an isolated Cu adatom on Al(111) whose top layer contains In at a fraction of 1/4 was studied in GGA-PBEsol (remark: not checked against measurements; the adatom is metastable, as it's lower once it enters or rearranges the surface; the added element's arrangement is assumed), where its E_a for exchange with a surface atom equals 0.368 eV.